Compound  Case  Functional  Remark  Excess energy of N on a substitutional site over the most favorable N configuration there [eV]  Interstitial N energy relative to the most stable N site there [eV]
N diffusion along the coincidence interface of Cu(111) with N-terminated WC-type TaN(0001)  matched at 4:3 surface cells, rotated by 30°, TaN strained by -0.6% and -0.6%  RPBE  the same calculation in r2SCAN missed its lab check; an idealized interface  0.00  0.00
N diffusion along the coincidence interface of Rh(111) with TiN(001)  matched at 16:11 surface cells, rotated by 4.3°, TiN strained by 2.4% and -0.8%  r2SCAN meta-GGA  this method missed its lab check; an idealized interface  0.83  0.00